DFT results

Within r2SCAN with the gap of HSE06, with independent particles, YIrH6 (F-43m) is found to have a film's extinction coefficient k at 193 nm of 0.61 and a film's refractive index n at 193 nm of 3.51.

Within r2SCAN with the gap of HSE06, with independent particles, Pb3CrO6 (P-1) is found to have a film's extinction coefficient k at 193 nm of 1.19 and a film's refractive index n at 193 nm of 2.35.

Within r2SCAN, with independent particles, La6MgCo2 (Immm) is found to have a film's extinction coefficient k at 193 nm of 1.74 and a film's refractive index n at 193 nm of 0.77.

NdCd4 (Imma) was studied in r2SCAN, with independent particles, where its film's extinction coefficient k at 193 nm equals 1.82 and its film's refractive index n at 193 nm equals 0.56.